cubic diamond (C), substitutional vanadium atom, charge -1, spin 1, about Td symmetry, nucleus: V with 12 C at 1.82 to 2.57 Å, part of the defect and with the most spin by PBEsol on HSE06 geometries (remark: transition-metal guests' couplings missed their lab check; the orbital term is left out, and may be large) => ⁵¹V anisotropic hyperfine coupling constant b (A_∥ = A_iso + 2b) 0.00 MHz